At the GGA-PBEsol level, the (100) LaCo<sub>2</sub>SiP surface (I4mm) (film thickness 7.9 Å) shows a net moment of 0.0 μB/atom. According to GGA-PBEsol, CaFeO<sub>2</sub>Cl (C2/m) has a net moment of 0.8 μB/atom. At the r²SCAN level, the (11-20) FeCoPtNi surface (R3m) (film thickness 3.9 Å) shows a net moment of 1.6 μB/atom. At the GGA-PBEsol level, the (010) CoCuInBi surface (Pmc2<sub>1</sub>) (film thickness 5.5 Å) shows a net moment of 0.2 μB/atom. At the GGA-PBEsol level, the (100) surface of SrCoNiP2 (I-4m2) (7.6 Å film) shows a net moment of 0.0 μB/atom. At the HSE06 level, Fe<sub>6</sub>PdNi<sub>5</sub> (Cmmm) shows a net moment of 1.8 μB/atom. According to LDA, a 2D slab of CrPS<sub>3</sub>Te (C2/m) (layer count 2) has a net moment of 0.5 μB/atom. According to HSE06, the (11-20) surface of AgMnSe2 (R3m) (5.5 Å film) (remark: not the ground state) has a net moment of 1.0 μB/atom.